Simulation summary

- orthorhombic PdCu5Zn6 [Cmmm, No. 65], (010) surface plane, thickness t = 11.4 Å: r2SCAN meta-GGA mean nearest-neighbor separation 2.544 angstrom, slab thickness between the outermost nuclei 9.721 angstrom, min. internuclear distance 2.497 angstrom
- trigonal HgGaTeI [P3m1, No. 156], isolated sheet, 2-layer stack: HSE06+D3 mean nearest-neighbor separation 2.667 angstrom, separation of the outermost nuclei along the surface normal 14.66 angstrom, average layer spacing d_avg 9.161 angstrom